Simulation summary

r²SCAN gives MgRhCuIn (Pmmm, no. 47) a mean Bader atomic volume of magnesium of 5.5 Å^3, a mean Bader atomic volume of rhodium of 22.5 Å^3, a mean Bader atomic volume of copper of 17.0 Å^3 and a mean Bader atomic volume of indium of 17.7 Å^3. r²SCAN predicts that Rb4BaSi3O9 (Ama2, no. 40) has an avg. Bader charge (Rb) of 0.86 e, an avg. Bader charge (Ba) of 1.63 e, an avg. Bader charge (Si) of 3.30 e and an avg. Bader charge (O) of -1.66 e.